Simulation summary

As measured, CdSiAs2 (chalcopyrite, I-42d) has an electron affinity of 3.85 eV. According to PBEsol, a (1 1 0) slab of chalcopyrite cadmium silicon arsenide (8.5 Å slab) has an electron affinity χ of 4.32 eV.
At the PBE+D3(BJ) level, a 2D form of 1T-hafnium diselenide (1L) shows an electron affinity χ of 4.95 eV.
At the HSE06@PBE level, a sheet of HfSn2SSe5 [Cm] (1 layer) (remark: doubtful) shows an electron affinity χ of 5.34 eV.
In the lab, SrO (Fm-3m) shows an electron affinity of 1 eV. According to PBE, a (1 1 0) slab of rock salt strontia [#225] (5.4 Å slab) has an electron affinity χ of 1.83 eV.
At the revPBE level, the (11-20) surface of InAlPAs [R3m] (10.3 Å film) shows an electron affinity χ of 4.13 eV.
At the HSE06@PBE level, a (1 0 0) slab of SrAgSeF [#129] (10.5 Å slab) shows an electron affinity χ of 2.90 eV.
According to PBE+D3(BJ), a sheet of GaSe has an electron affinity χ of 3.65 eV.
According to HSE06@PBE, the (11-20) surface of Na2PtC2 [P-3m1] (4.5 Å film) has an electron affinity χ of 1.97 eV.